Computed values

We ran r²SCAN on Be2Zn2STe3 [Pmm2] and found that its m_e* is 0.33 m₀.
We ran MS-PBEl on TiSiC2 [P63mc, #186] and found that its m_e* is 0.40 m₀.
We ran EV93 on Cd3HgS2Se2 [P3m1, #156] and found that its m_e* is 0.10 m₀.
We ran TASK on Fr3At2IBr3Cl3 [Cm, #8] (remark: doubtful) and found that its m_e* is 2.88 m₀.
When Ba2SnTe3 [P-3m1, #164] is calculated with r²SCAN, the m_e* is 0.29 m₀.
We ran SOGGA11 on Cd2HgZnSe4 [Cm, #8] and found that its m_e* is 0.13 m₀.
When Li2YO6I [R-3] is calculated with mBEEF, the m_e* is 1.04 m₀.
We ran GGA-PBEsol on Na2TlPBr6 [R-3, #148] (remark: doubtful) and found that its m_e* is 0.54 m₀.